Computed values

r2SCAN+rVV10 gives orthorhombic NH4BF4 an average Bader charge of N of -1.14 e, an average Bader charge of H of 0.51 e, an average Bader charge of B of 2.52 e and an average Bader charge of F of -0.86 e.

r2SCAN predicts that Fe2VSe4 [Cm] has an average Bader charge of Fe of 1.04 e, an average Bader charge of V of 1.34 e and an average Bader charge of Se of -0.85 e.

r2SCAN predicts that Y4Co3Cu [Pmm2] has an average Bader charge of Y of 1.48 e, an average Bader charge of Co of -1.48 e and an average Bader charge of Cu of -1.47 e.

r2SCAN+U+rVV10 gives NaFeCl4 [P212121] an average Bader charge of Na of 0.90 e, an average Bader charge of Fe of 1.62 e and an average Bader charge of Cl of -0.63 e.

r2SCAN gives Ni2Pt3Zn [P4/mmm] an average Bader charge of Ni of 0.45 e, an average Bader charge of Pt of -0.51 e and an average Bader charge of Zn of 0.64 e.

r2SCAN predicts that MgNi3In2 [Cmmm] has an average Bader charge of Mg of 1.58 e, an average Bader charge of Ni of -0.66 e and an average Bader charge of In of 0.21 e.

r2SCAN gives Sr2Pd4CuGa3 [P-4m2] an average Bader charge of Sr of 1.42 e, an average Bader charge of Pd of -0.84 e, an average Bader charge of Cu of -0.07 e and an average Bader charge of Ga of 0.20 e.

r2SCAN+rVV10 predicts that HgIn2TeS3 [P1] has an average Bader charge of Hg of 0.44 e, an average Bader charge of In of 1.19 e, an average Bader charge of Te of -0.32 e and an average Bader charge of S of -0.84 e.

r2SCAN gives RhTiRuSe4 [Cm] an average Bader charge of Rh of 0.22 e, an average Bader charge of Ti of 1.60 e, an average Bader charge of Ru of 0.38 e and an average Bader charge of Se of -0.55 e.

r2SCAN+rVV10 predicts that Sc3BiSb2 [C2/c] has an average Bader charge of Sc of 1.57 e, an average Bader charge of Bi of -1.48 e and an average Bader charge of Sb of -1.61 e.

r2SCAN gives Zr6Ni16Si7 [Fm-3m] an average Bader charge of Zr of 1.54 e, an average Bader charge of Ni of -0.58 e and an average Bader charge of Si of 0.02 e.

r2SCAN+rVV10 predicts that Rb2GeBr5Cl [I4mm] has an average Bader charge of Rb of 0.87 e, an average Bader charge of Ge of 1.58 e, an average Bader charge of Br of -0.54 e and an average Bader charge of Cl of -0.62 e.

r2SCAN+rVV10 gives Nb4Te17I4 [C2/c] an average Bader charge of Nb of 1.22 e, an average Bader charge of Te of -0.18 e and an average Bader charge of I of -0.44 e.

r2SCAN+rVV10 predicts that CsFe2Se3 [Cmcm] has an average Bader charge of Cs of 0.81 e, an average Bader charge of Fe of 0.86 e and an average Bader charge of Se of -0.84 e.

r2SCAN+rVV10 gives SrZnSb2 [P4/nmm] an average Bader charge of Sr of 1.39 e, an average Bader charge of Zn of 0.29 e and an average Bader charge of Sb of -0.84 e.

r2SCAN+rVV10 predicts that K2HgReCl8 [P2/m] has an average Bader charge of K of 0.87 e, an average Bader charge of Hg of 0.92 e, an average Bader charge of Re of 1.86 e and an average Bader charge of Cl of -0.56 e.

r2SCAN gives TiTa2Sb [P42/mmc] an average Bader charge of Ti of 0.89 e, an average Bader charge of Ta of 0.19 e and an average Bader charge of Sb of -1.26 e.

r2SCAN+rVV10 gives Ag2HgSnBr6 [R3] an average Bader charge of Ag of 0.53 e, an average Bader charge of Hg of 0.77 e, an average Bader charge of Sn of 1.21 e and an average Bader charge of Br of -0.51 e.

r2SCAN gives TiPt2Cu [I4/mmm] an average Bader charge of Ti of 1.64 e, an average Bader charge of Pt of -0.89 e and an average Bader charge of Cu of 0.14 e.

r2SCAN+U predicts that BaMnP2O7 [P21/c] has an average Bader charge of Ba of 1.70 e, an average Bader charge of Mn of 1.59 e, an average Bader charge of P of 3.87 e and an average Bader charge of O of -1.58 e.

r2SCAN predicts that LaAuIn5 [P4/mmm] has an average Bader charge of La of 1.27 e, an average Bader charge of Au of -1.12 e and an average Bader charge of In of -0.03 e.

r2SCAN gives La3PtAg [P-1] an average Bader charge of La of 1.11 e, an average Bader charge of Pt of -1.95 e and an average Bader charge of Ag of -1.38 e.

r2SCAN+rVV10 predicts that Fr2PtPo2 [Immm] has an average Bader charge of Fr of 0.72 e, an average Bader charge of Pt of -0.61 e and an average Bader charge of Po of -0.42 e.

r2SCAN gives ScTi3 [P63/mmc] an average Bader charge of Sc of 1.16 e and an average Bader charge of Ti of -0.38 e.

r2SCAN gives MoCoGe [Pnma] an average Bader charge of Mo of 0.66 e, an average Bader charge of Co of -0.25 e and an average Bader charge of Ge of -0.41 e.

r2SCAN predicts that SrCdGa3 [I-4m2] has an average Bader charge of Sr of 1.37 e, an average Bader charge of Cd of -0.18 e and an average Bader charge of Ga of -0.40 e.

r2SCAN+rVV10 gives C6H20N2O9Pt [P-1] an average Bader charge of N of -1.10 e, an average Bader charge of H of 0.40 e, an average Bader charge of Pt of 1.59 e, an average Bader charge of C of 0.56 e and an average Bader charge of O of -1.20 e.

r2SCAN predicts that CuPdSe2 [P-1] has an average Bader charge of Cu of 0.47 e, an average Bader charge of Pd of 0.16 e and an average Bader charge of Se of -0.31 e.

r2SCAN+rVV10 predicts that C22H28MgN2O10 [P-1] has an average Bader charge of N of -1.36 e, an average Bader charge of H of 0.27 e, an average Bader charge of Mg of 1.76 e, an average Bader charge of C of 0.28 e and an average Bader charge of O of -1.28 e.

r2SCAN predicts that Sr8GaSn2 [C2/m] has an average Bader charge of Sr of 1.05 e, an average Bader charge of Ga of -3.08 e and an average Bader charge of Sn of -2.65 e.

r2SCAN+U predicts that Sr3CaFe4O12 [P4/mmm] has an average Bader charge of Sr of 1.63 e, an average Bader charge of Ca of 1.65 e, an average Bader charge of Fe of 1.97 e and an average Bader charge of O of -1.20 e.

r2SCAN predicts that alpha-BaCu2S2 has an average Bader charge of Ba of 1.40 e, an average Bader charge of Cu of 0.41 e and an average Bader charge of S of -1.11 e.